Simulation summary

r2SCAN+rVV10 predicts that rhombohedral FrPmSe₂ (R-3m, No. 166) has an E_f of -1.99 eV per atom. r2SCAN predicts that monoclinic Pd₅Au₄ (C2/m, No. 12) has an E_f of -0.09 eV per atom. r2SCAN+rVV10 gives cubic K₆RaBr₈ (Fm-3m, No. 225) an E_f of -2.03 eV per atom. r2SCAN predicts that rhombohedral Pt₅Cu₃ (R-3m, No. 166) has an E_f of -0.16 eV per atom.